Simulation summary

When Br bound to the Ti vacancy in Ti₂N (P4₂/mnm, tetragonal) (Br adjacent to 4 N and 5 Ti, including the cost of creating the Ti vacancy, relative to gas-phase Br₂ and pure titanium) is calculated with RPBE on rescaled r2SCAN geometries (remark: not checked against measurements), the heat of solution without zero-point correction is 4.34 eV and the solution energy with zero-point vibrational energy (ZPVE) evaluated at the r2SCAN level is 4.37 eV.
We ran r2SCAN+rVV10//rev-vdW-DF2 on the reaction Hf(MeCp)2(NH)* → Hf(MeCp)(NH)* + (MeCp)* on Hf/N-terminated HfN(100) (remark: this method puts whole depositions too far uphill; an adsorbate's ring lies on the surface, and has nearly left its metal) and found that its reaction energy with each species adsorbed separately is -0.14 eV.
When La migration by the vacancy mechanism in RhAl (Pm-3m) (on Rh's site, paired with a vacancy of Rh) is calculated with optB86b-vdW on r2SCAN geometries (remark: the same calculation in r2SCAN missed its lab check; may not be converged with the cell's size; an upper bound), the extrinsic diffusion activation energy (fixed vacancy concentration) is 2.62 eV.
When the reaction Ni(CH2CHCH2)(Cp)* → Ni(cyclo[CCHCHCHCH])(CH2CHCH2)* + H* on Ni-terminated δ-Ni2Si(100) (axes b < a < c) precovered with 1.9 CH2CHCH2 per nm² (slab cell with a surface area of 1.05 nm²) is calculated with RPBE//rev-vdW-DF2 (remark: the barrier may be too high, as the path starts above the reactants' lowest state), the transition-state energy relative to the gas-phase reactant is 1.48 eV.
When an O atom (bonded to 4 In; 3.06 Å from the defect) at an O vacancy holding two H (charge 0; as two H on metals; the missing O was bonded to 3 In; nearest metals In at 1.8 Å, In at 2.2 Å, In at 2.3 Å, In at 3.1 Å and In at 3.3 Å) in amorphous In-Zn oxide (In:Zn = 5:1) is calculated with r²SCAN (remark: not checked against measurements; a learned potential made the glass; includes a lasting rearrangement of the glass; with the core hole its sign may differ), the initial-state O 1s core-level binding energy shift relative to the O average in the defect-free film is 0.22 eV and the O 1s BE shift (initial state only, same atom, defective minus pristine) is 0.19 eV.
When the reaction Rh(C2H4)2(acac)* → Rh(C2H4)(acac)* + C2H4* on Rh(111) precovered with 11.4 Al per nm² (1.57 nm² cell, acac: acetylacetonate) is calculated with r2SCAN+rVV10//rev-vdW-DF2 (remark: the same calculation in rev-vdW-DF2 missed its lab check on clean surfaces' barriers; the surface itself rearranges; it may split as it lands; the layer has a lower arrangement that the search missed; the barrier may be far too high, as the path may not begin at the reactant's lowest pose; the energy of spin polarization is rev-vdW-DF2's; the search may have missed a lower arrangement of the layer; the slab's lower magnetic state isn't used), the ETS − EIS, with the adsorbed reactant as initial state is 1.21 eV.
We ran r2SCAN ΔSCF on HSE06 geometries on an added O atom (bonded to 1 O at 1.45 Å, 1 Ga at 1.87 Å and 1 Zn at 2.00 Å; 1.7 Å into the amorphous InGaZnO4 from the interface) at interstitial O (charge 0; 1.7 Å into the amorphous InGaZnO4 from the interface) in a stack of amorphous InGaZnO₄ with an amorphous SiO₂ overlayer (remark: atoms' shifts narrowly missed their lab check; one small model of the interface) and found that its O 1s chemical shift from the average binding energy in the bulk-like region of the amorphous InGaZnO₄ in the absence of the defect is 2.08 eV.
We ran LDA on wurtzite ZnO doped with 25% Mn on the cation sites (stress-free, single Zn₃₆Mn₁₂O₄₈ special quasirandom structure, lowest-barrier path found without constraints for polarization reversal in 48 formula units) (remark: not checked against measurements; an electronic state is unsure; a structure has almost no gap, so the k-mesh may be too coarse) and found that its polarization switching barrier is 63.3 meV per formula unit.
We ran r2SCAN with HSE06 band edges on Pt on Ta's site in ferroelectric LiTaO3 (R3c) (in the growth that favours it most, with chemical potentials relative to the elements of -0.04 eV for Pt and -8.51 eV for Ta) (remark: not checked against measurements) and found that its formation energy E_f of the defect with charge +3 for a Fermi level at the top of the valence band is -1.50 eV, its formation energy E_f of the defect with charge +2 for a Fermi level at the top of the valence band is -0.85 eV, its formation energy E_f of the defect with charge +1 for a Fermi level at the top of the valence band is 0.43 eV, its formation energy E_f of the defect with charge 0 for a Fermi level at the top of the valence band is 1.95 eV, its formation energy E_f of the defect with charge -1 for a Fermi level at the top of the valence band is 3.76 eV and its formation energy E_f of the defect with charge -2 for a Fermi level at the top of the valence band is 7.96 eV.
When an O atom (neighbours Ga at 1.92 Å (which has 4 O), Ga at 1.95 Å (4 O), Ga at 1.98 Å (4 O), Zn at 2.22 Å (4 O)) in amorphous Ga-Zn oxide (Ga:Zn = 1:1) (defect-free, quenched sample 5, 1 eV broadening, energy scale calibrated to ZnO's measured peak) is calculated with r2SCAN with half a core hole (remark: such values missed their lab check; a learned potential made the glass), the O K-edge absorption threshold (taken at a cross-section of 0.25 Mb) is 533.44 eV, the centroid energy of the O K-edge absorption spectrum between 528 and 548 eV is 538.84 eV, the energy position of peak 1 of 2 in the O K-edge X-ray absorption near-edge structure is 535.8 eV and the position of the 2nd of 2 oxygen K-edge absorption peaks is 537.7 eV.
When the reaction HCl* → Cl* + H* on Si-terminated Mo3Si(110) precovered with 11.8 N per nm² (1.35 nm² cell) is calculated with optB88-vdW//rev-vdW-DF2 (remark: the same calculation in rev-vdW-DF2 missed its lab check on clean surfaces' barriers; the layer has a lower arrangement that the search missed; the surface itself rearranges; counts from the reactant's rearranged layer; the top may be too high, as its layer is in a higher form than the reactant's; may include a further rebuilding of the surface; the barrier may be far too high, as the top wasn't joined to the reactant; any barrier to entering the layer is left out; no saddle, as the path falls straight to the products), the top of the proposed energy profile, with the gas-phase reactant as the zero of energy is 0.26 eV.
We ran rev-vdW-DF2 on the band of the symmetric N-H stretch of NH2 bonded to Si (2 modes per cell) at the reacting site before the step N-H* + Hf(NMe2)4 → N-Hf(NMe2)3* + HNMe2 on amorphous Si₃N₄ with surface NH₂ (4.3 nm⁻²) and NH (4.3 nm⁻²) (1.2 nm² per periodic cell) (remark: not checked against measurements; one small patch, and a learned potential made the glass) and found that its IR intensity per cell with the field normal to the surface is 2.2 km/mol.
When the gas-phase ligand exchange TiHCpCl2 + BH3 → TiH2CpCl + BH2Cl is calculated with ωB97M-V//ωB97X-D3(BJ) (remark: not checked against measurements), the ΔH of reaction at 298 K is 87.1 kJ mol⁻¹, the ΔG of reaction at 100 °C and 1 bar is 79.2 kJ mol⁻¹, the ΔG of reaction at 200 °C and 1 bar is 77.0 kJ mol⁻¹, the ΔG of reaction at 300 °C and 1 bar is 74.9 kJ mol⁻¹ and the ΔG of reaction at 400 °C and 1 bar is 72.6 kJ mol⁻¹.
When an anatase-based superlattice with TiO₂ and SnO₂ layers parallel to the (001) plane (5 cation planes alternating with 1, at zero stress, I4̄m2 space group, undistorted anatase axes ordered a ≤ b) is calculated with PBEsol on r2SCAN+rVV10 geometries (remark: not checked against measurements), the site-averaged aa component of the O Born effective charge tensor is -3.05 e, the mean Born effective charge Z*bb of O is -3.05 e and the Born effective charge along c averaged over all O ions is -2.69 e.
We ran G0W0@ωB97X-D3(BJ)//ωB97X-D3(BJ) on gaseous In(AsH3) (name: (arsine)indium) (remark: not checked against measurements) and found that its BE of occupied level 7 (levels counted from the highest, degeneracies grouped) is 13.7 eV, its BE of occupied level 8 (levels counted from the highest, degeneracies grouped) is 21.1 eV and its BE of occupied level 9 (levels counted from the highest, degeneracies grouped) is 23.6 eV.
We ran LC-ωPBE-D3(BJ)/SMD//B3LYP-D4 on the oxidation of the Si–Ge bond in the SiGe cluster model SiH₂(GeH₃)-GeH₃ by HO₂⁻ in water (etchant 1 mol dm⁻³, 1 additional explicit solvent water, stepwise oxidation) (remark: this method missed its lab check; with so few waters the separated reactants lie too high, so the etchant seems too reactive) and found that its Gibbs free energy of the reactant complex relative to the separated reactants at 25 °C is 30.9 kJ mol⁻¹, its Gibbs free energy change at 25 °C from the separated reactants to transition state 1 (Si-O bond-forming step) is 37.9 kJ mol⁻¹, its ΔG(INT) vs. separated reactants (adduct, 25 °C) is 15.7 kJ mol⁻¹, its free energy of the second transition state (formation of the Ge-O bond with cleavage of the Si-Ge and O-O bonds) with respect to the isolated reactants at 25 °C is 63.3 kJ mol⁻¹ and its G(product complex) − G(separated reactants) at 25 °C is -410.5 kJ mol⁻¹.
When a substrate-free layer, 1.19 nm thick, parallel to the (0001) plane of Co (P6₃/mmc, hexagonal) (6 atomic layers thick, top surface covered by an ordered chlorine overlayer at 9.6 atoms nm⁻², T = 300 K, current ∥ [11̄00]) is calculated with GGA-PBEsol (remark: not checked against measurements; the adsorbed atoms are so close that they probably repel and overlap), the G_ball/W is 16.6 G₀/nm, the specific ballistic conductance Gb/A is 1.08 ×10¹⁵ S/m², the ballistic conductance per unit area relative to bulk is 0.993, the bulk-normalized conductivity (CRTA, same τ as bulk) is 0.968 and the majority-spin ballistic conductance fraction G_maj/(G_maj + G_min) is 44 %.
We ran r2SCAN+rVV10 on a lone Ni adatom at a square-microfaceted A step on Ir(111) (remark: functionals disagree on its spin) and found that its E(step foot) − E(terrace) is -1.170 eV.
We ran r2SCAN with semicore states on a Ga atom (bonded to 4 O at 1.83 to 1.90 Å) in amorphous InGaZnO_x (In/Ga/Zn molar ratio 3/2/1) (melt-quench model no. 4, without defects) (remark: such values missed their lab check; a learned potential made the glass) and found that its nuclear quadrupole coupling constant C_Q of ⁷¹Ga is 17.3 MHz.
When an O atom (neighbours Ga at 1.84 Å (which has 4 O), Zn at 1.89 Å (4 O), In at 2.12 Å (5 O); 2.64 Å from the defect) at interstitial H (charge -1; as H on metal; nearest metals Zn at 1.7 Å, In at 2.0 Å, In at 2.8 Å, Zn at 3.1 Å and Ga at 3.4 Å) in amorphous InGaZnO_x (In/Ga/Zn molar ratio 1/1/2) is calculated with LAK on r2SCAN geometries (remark: such values missed their lab check; a learned potential made the glass; usually not the lowest form at this charge), the ¹⁷O QCC (C_Q) is 5.21 MHz and the quadrupole asymmetry parameter η is 0.51.
We ran CCSD(T) with measured sublimation enthalpies and rev-vdW-DF2's formation energy of the solid on the overall NbSi₂(s) deposition reaction from Nb(CH₃O)₅(g), 2 SiCl₄(g) and 3/2 H₂(g), releasing 5 HCHO(g) and 8 HCl(g) and found that its reaction enthalpy at 298 K is 11.73 eV.
We ran r²SCAN on a Ga substitutional on Al adjacent to the H interstitial in corundum (Al₂O₃) (total magnetic moment 0 μB for q = +1 and 1 μB for q = 0, metastable configuration at q = 0) (remark: one charge is never the lowest (negative U); from an extrapolated curve; such values missed their lab check) and found that its energy released on relaxing charge state 0 from the equilibrium geometry of charge state +1 to its own is 1.64 eV and its Huang-Rhys parameter for charge state 0, from the relaxed geometry of charge state +1 is 29.
We ran LDA on a bilayer of α-In2Se3-type Ga2Te3 (fourfold side up) on α-In2Se3-type Ga2Te3 (fourfold side down) midway between AbBcA BaCcB and AbBcA CbAaC stacking (sites labeled bottom to top, uppercase for anions and lowercase for cations) (remark: not checked against measurements; rough, as the gap is nearly or fully closed; a layer's own planes slip at some shifts, so it may keep its form only by symmetry; a layer's own planes begin to slip between the stable stackings) and found that its stacking energy ΔE_stack relative to the AbBcA BaCcB registry is 30.93 meV per unit cell.
When a Sc substitutional on Al adjacent to a Zr substitutional on Al in wurtzite AlN (P6₃mc, hexagonal) (charge -1, spin 1, about Cs symmetry, nucleus: Sc with 4 N at 2.07 to 2.13 Å, part of the defect, 2.79 Å from the atom with the most spin) is calculated with r2SCAN on HSE06 geometries, the N↑ − N↓ in the atom's Voronoi cell is 0.460 electrons.
We ran HSE06 + transition-state theory with r2SCAN prefactors on H_i in a-In-Ge-O (In:Ge = 5:1) (mean over samples) (remark: a learned potential made the glass; the activation energy is too high, to judge by measurements on In-Ga-Zn oxides) and found that its Arrhenius Ea of defect diffusivity D, charge +1, 100–400 °C is 1.09 eV.
We ran r2SCAN+rVV10 on the reaction Si-OH + HBr → Si-Br + H2O of one molecule with one Si-OH bond in a-SiO₂ (1 OH per 6 Si, Si₃₆O₇₅H₆ supercell) (at one 1.61 Å bond picked as typical, with the attacked Si bonded to 4 O, and the leaving O to 1 H and 1 Si at an angle of 125° to the bond, with the molecule beside it, before it reacts) (remark: the glass is a bond-switching model) and found that its QTAIM charge of the attacked Si center is 3.26 e, its atoms-in-molecules (AIM) net charge of the leaving oxygen is -1.50 e, its QTAIM charge of the molecule's Br atom is -0.24 e and its Bader charge of the transferred hydrogen is 0.23 e.
When Y at the Σ7 (321)[-111] symmetric tilt grain boundary in bcc Mo (substituting for Mo 2.0 Å from the boundary plane, one solute atom per 0.93 nm²) is calculated with r²SCAN (remark: this method missed its lab check), the energy of the segregated solute minus that of the solute on a substitutional site in bulk Mo is -0.25 eV.
We ran PBEsol ΔSCF on r2SCAN geometries on an O substitutional on C adjacent to a Si-on-C antisite defect in 4H-SiC (P6₃mc, hexagonal) (4H polytype, charge 0, on the C site with 4 Si at 1.89 Å, atom: Si with 4 Si at 2.17 to 2.21 Å, part of the defect) (remark: such values missed their lab check; the frozen core may make Si's shifts 10 to 20% too large) and found that its Si 2p core-level binding energy shift relative to the average over Si sites in the perfect crystal is -2.58 eV.
When the wet-etch step in which water, with the help of NH₃(aq), cleaves the Si-O bond of Si(OH)₃-OB(OH)₂ (model cluster for borosilicate glass) (with 3 extra explicit water molecules and 1 M etchant, via an associative route) is calculated with PBE0-D3(BJ)/SMD//B3LYP-D4 (remark: this method missed its lab check; the change with temperature is unreliable), the log₁₀(k_TST/s⁻¹) per bond (80 °C, [etchant] = 1 M) is 3.6.
We ran HSE on Be on B's site next to C on As's site in cubic BAs (F-43m) (in its lowest form at each charge) (remark: not checked against measurements) and found that its (0/-1) charge transition level above the VBM at -1.5% hydrostatic volume change is 0.100 eV, its (0/-1) charge transition level above the VBM at +1.5% hydrostatic volume change is 0.122 eV, its Ev-referenced 0/-1 charge-state transition energy at -2% biaxial strain in the (001) plane, most favourable orientation is 0.024 eV, its defect level E(0/-1) − Ev in the most stable orientation, uniaxially stressed along [110] to -1% strain is 0.059 eV and its defect level E(0/-1) − Ev in the most stable orientation, uniaxially stressed along [110] to +1% strain is 0.081 eV.
When gaseous S(NEtMe)2 (name: bis(ethylmethylamido)sulfur) is calculated with CCSD(T)//ωB97X-D3(BJ) (remark: not checked against measurements; the ion is at best metastable), the electron affinity (adiabatic, anion in loosely held pieces) is -0.39 eV and the VDE (anion optimizes to a loose complex of fragments) is 1.97 eV.
When aqueous [Au(C2H8N2)(OH)(H2O)]²⁺ (square planar, singlet, ligand bound by 2 amine N; ligand, in any protonation state: ethylenediamine) is calculated with B3LYP-D4/C-PCM with no outer waters, the bond length r(O-H) at the H bearing the most positive charge is 0.977 Å, the ZPE is 410.9 kJ mol⁻¹ and the CN of Au is 4.